Mo₃TiZr₂N₆ (#149), P substituting for N, 1 in 18 | TM (remark: doubtful: it includes the strain energy of another functional's geometry) | substitution energy: 2.33 eV
Au₅Ta (#12) | PET-MAD-S 1.6 (machine-learned potential) | volume: 17.7 Å³ per atom
NbTaPtTe₆ (#8) | r2SCAN+rVV10 | mean distance from Nb to its 7 nearest neighbours: 2.844 Å | mean distance from Ta to its 7 nearest neighbours: 2.836 Å
TiSe₂ (#227), (001)-oriented surface, 5.0 Å film | r²SCAN | ionization potential: 5.80 eV
Al₃Fe₄Mn (#123), (110)-oriented surface, 4.0 Å film | HSE06 | density of states within about 0.2 eV of the Fermi level: 0.272 states/eV per atom | spin polarisation near the Fermi level: 20.11 % | largest spin moment on one atom: 4.088 μB
KFeAgF6 (C2), (100) surface, 11.8 Å film | HSE06 | calculated band gap: 2.42 eV
AgYSe₂ (#19), Hf substituting for Y, 1 in 8 | HSE06 | calculated widest gap near the Fermi level: 1.649 eV | calculated gap between filled and empty levels: 0.000 eV
ZnBeS₂ (#8) | r²SCAN | shear modulus (Hill average): 47.38 GPa | Young's modulus (Hill average): 120.5 GPa | Poisson's ratio (Hill average): 0.272 | longitudinal speed of sound in a polycrystal: 6.676 km/s | transverse speed of sound in a polycrystal: 3.738 km/s | elastic Debye temperature: 482.1 K